DFT results

formula  space group  system  method  remark  heat of formation [eV/atom]
Pt2RhCo4Ni  P4/mmm  -  HSE06  doubtful: it includes the strain energy of another functional's geometry  -0.28
Sr2PtAl  R3m  -  r2SCAN  -  -0.72
MgZr3Ir2NiIn2  Amm2  -  HSE06  -  -0.68
Mn2CrSnS6  R3  -  r2SCAN  -  -0.82
Ga2AlP3  Cm  ordered, space group Cm, 50% unlike pairs  PBEsol+D3(BJ)  -  -0.39
Ca2CrRh3  R-3m  -  N12  doubtful: it includes the strain energy of another functional's geometry  -0.18
Mg4Zn3O7  R-3m  -  r2SCAN  -  -2.40
Ca2Ni3CuGaSi  P3m1  -  SOGGA  -  -0.40